Computed values

gaseous AlI3⁻, doublet, anion of: aluminium triiodide by ωB97X-D3(BJ) => Hirshfeld charge on Al 0.03 e, per-atom I Hirshfeld charge -0.34 e, Hirshfeld spin population on the Al atom 0.67, Hirshfeld spin population per I atom 0.11
gaseous AlHCl2, name: dichlorohydridoaluminium by ωB97X-D3(BJ) => Hirshfeld charge on Al 0.53 e, Hirshfeld charge on H -0.13 e, per-atom Cl Hirshfeld charge -0.20 e
gaseous Al(OiPr)3⁺, doublet, cation of: triisopropoxoaluminium by ωB97X-D3(BJ) => Hirshfeld charge on Al 0.73 e, least positive Hirshfeld charge on one isopropoxo ligand -0.11 e, most positive Hirshfeld charge on one isopropoxo ligand 0.48 e, Hirshfeld spin population on the Al atom 0.02, lowest Hirshfeld spin population on one isopropoxo ligand 0.01, highest Hirshfeld spin population on one isopropoxo ligand 0.95
gaseous AlMeCl⁻, singlet, anion of: chloro(methyl)aluminium by ωB97X-D3(BJ) => Hirshfeld charge on Al -0.17 e, methyl ligand charge (Hirshfeld) -0.39 e, Hirshfeld charge on Cl -0.43 e
gaseous AlH2(OH), name: dihydrido(hydroxo)aluminium by ωB97X-D3(BJ) => Hirshfeld charge on Al 0.56 e, Hirshfeld atomic charge of each terminal H bound to the Al centre -0.15 e, Hirshfeld charge of the hydroxo ligand -0.24 e
gaseous AlCl2(NHtBu), name: (tert-butylamido)dichloroaluminium by ωB97X-D3(BJ) => Hirshfeld charge on Al 0.54 e, per-atom Cl Hirshfeld charge -0.21 e, Hirshfeld charge on the tert-butylamido ligand -0.13 e
gaseous Al(SiH3)Cl2, name: dichloro(silyl)aluminium by ωB97X-D3(BJ) => Hirshfeld charge on Al 0.45 e, q_Hirshfeld(SiH3) -0.04 e, per-atom Cl Hirshfeld charge -0.20 e
gaseous AlCl2(OSiH3)⁺, doublet, cation of: dichloro(siloxo)aluminium by ωB97X-D3(BJ) => Hirshfeld charge on Al 0.69 e, per-atom Cl Hirshfeld charge -0.11 e, Hirshfeld charge on the siloxo ligand 0.51 e, Hirshfeld spin population on the Al atom 0.01, Hirshfeld spin population per Cl atom 0.00, Hirshfeld spin population on the siloxo ligand 0.97